| compound | space group | system | expt. | functional | result |
|---|---|---|---|---|---|
| RhRb3H6 | Fm-3m | under an applied pressure of 3 GPa | - | r²SCAN | E_onset (α = 10 μm⁻¹) 4.593 eV; reflectivity R(λ = 589 nm) 10.96 %; index of refraction n for 589 nm light 1.990; 589 nm extinction coefficient 0.000; index of refraction n for 193 nm light 1.329; 193 nm extinction coefficient 1.366 |
| wurtzite gallium arsenide | - | - | GaAs (F-43m): refractive index 3.4 (at 1360 nm) | r²SCAN | E_onset (α = 10 μm⁻¹) 2.386 eV; reflectivity R(λ = 589 nm) 34.72 %; index of refraction n for 589 nm light 3.853; 589 nm extinction coefficient 0.244; index of refraction n for 193 nm light 1.357; 193 nm extinction coefficient 2.845 |
| gallium dibromide | C2/m | under an applied pressure of 1.5 GPa | - | evGW0@PBEsol | E_onset (α = 10 μm⁻¹) 4.708 eV; reflectivity R(λ = 589 nm) 11.64 %; index of refraction n for 589 nm light 2.036; 589 nm extinction coefficient 0.000; index of refraction n for 193 nm light 2.324; 193 nm extinction coefficient 0.691 |
| Cd4CaBaAs4 | Cmmm | - | - | AK13 | E_onset (α = 10 μm⁻¹) 1.870 eV; reflectivity R(λ = 589 nm) 42.73 %; index of refraction n for 589 nm light 4.529; 589 nm extinction coefficient 1.031; index of refraction n for 193 nm light 1.056; 193 nm extinction coefficient 2.140 |
| Zn2As2O7 | P-1 | - | - | r²SCAN | E_onset (α = 10 μm⁻¹) 4.613 eV; reflectivity R(λ = 589 nm) 9.963 %; index of refraction n for 589 nm light 1.923; 589 nm extinction coefficient 0.000; index of refraction n for 193 nm light 2.000; 193 nm extinction coefficient 0.619 |
| stannite SnHgCu2S4 | - | under an applied pressure of 6 GPa | - | r²SCAN | E_onset (α = 10 μm⁻¹) 1.630 eV; reflectivity R(λ = 589 nm) 28.00 %; index of refraction n for 589 nm light 2.902; 589 nm extinction coefficient 0.947; index of refraction n for 193 nm light 2.125; 193 nm extinction coefficient 1.546 |
| In2Sc2As3F3 | C2 | - | - | r²SCAN | E_onset (α = 10 μm⁻¹) 1.578 eV; reflectivity R(λ = 589 nm) 37.08 %; index of refraction n for 589 nm light 3.542; 589 nm extinction coefficient 1.375; index of refraction n for 193 nm light 1.352; 193 nm extinction coefficient 1.419 |
| hexagonal tungsten disilicide | - | uniaxially strained by +1% along [0001] | unstrained WSi2 (C11b, I4/mmm): refractive index 3.793 (single crystal, at 400 nm, in the basal plane, reflectivity and ellipsometry) | HSE | E_onset (α = 10 μm⁻¹) 1.499 eV; reflectivity R(λ = 589 nm) 51.77 %; index of refraction n for 589 nm light 5.813; 589 nm extinction coefficient 1.340; index of refraction n for 193 nm light 2.682; 193 nm extinction coefficient 3.715 |
| HgPb4SeTe4 | I4/mmm | - | - | SCAN | E_onset (α = 10 μm⁻¹) 1.087 eV; reflectivity R(λ = 589 nm) 65.10 %; 589 nm extinction coefficient 4.624; index of refraction n for 193 nm light 1.168; 193 nm extinction coefficient 1.177 |
| SnGe3Se3Te | Amm2 | +2% biaxial strain in the (100) plane | - | HSE | E_onset (α = 10 μm⁻¹) 1.212 eV; reflectivity R(λ = 589 nm) 61.79 %; index of refraction n for 589 nm light 5.378; 589 nm extinction coefficient 3.952; index of refraction n for 193 nm light 1.282; 193 nm extinction coefficient 1.958 |
| Pb2YNbO6 | C2/m | - | - | GGA-PBEsol | E_onset (α = 10 μm⁻¹) 3.135 eV; reflectivity R(λ = 589 nm) 24.11 %; index of refraction n for 589 nm light 2.930; 589 nm extinction coefficient 0.012; index of refraction n for 193 nm light 2.004; 193 nm extinction coefficient 1.786 |
| CuInSnSe4 | Imma | - | - | EV93 | E_onset (α = 10 μm⁻¹) 1.552 eV; reflectivity R(λ = 589 nm) 30.57 %; index of refraction n for 589 nm light 3.329; 589 nm extinction coefficient 0.663; index of refraction n for 193 nm light 1.651; 193 nm extinction coefficient 2.141 |
| ZrNaPO5 | C2/c | - | - | mBJ | E_onset (α = 10 μm⁻¹) 5.412 eV; reflectivity R(λ = 589 nm) 6.610 %; index of refraction n for 589 nm light 1.692; 589 nm extinction coefficient 0.000; index of refraction n for 193 nm light 2.226; 193 nm extinction coefficient 0.939 |
| CaBF5 | Pmn21 | - | - | r²SCAN | E_onset (α = 10 μm⁻¹) 9.216 eV; reflectivity R(λ = 589 nm) 3.275 %; index of refraction n for 589 nm light 1.442; 589 nm extinction coefficient 0.000; index of refraction n for 193 nm light 1.526; 193 nm extinction coefficient 0.000 |
| AgS2TaO7 | Cmcm | - | - | rev-vdW-DF2 | E_onset (α = 10 μm⁻¹) 3.791 eV; reflectivity R(λ = 589 nm) 14.72 %; index of refraction n for 589 nm light 2.245; 589 nm extinction coefficient 0.001; index of refraction n for 193 nm light 1.700; 193 nm extinction coefficient 1.179 |
| WMo3S12 | Cm | - | - | LC-ωPBE | E_onset (α = 10 μm⁻¹) 6.406 eV; reflectivity R(λ = 589 nm) 16.11 %; index of refraction n for 589 nm light 2.341; 589 nm extinction coefficient 0.000; index of refraction n for 193 nm light 3.553; 193 nm extinction coefficient 0.157 |